DFT results

m-hafnia, substitutional nickel on the hafnium site (NiHf), charge -1, spin 1/2, about C1 symmetry, nucleus: Ni with 6 O at 1.86 to 2.22 Å, part of the defect and with the most spin
functional: DD-PBE0 on HSE06 geometries
remark: not checked against measurements; the ground state is unsure
quadrupole coupling eQVzz/h of ⁶¹Ni: -38.0 MHz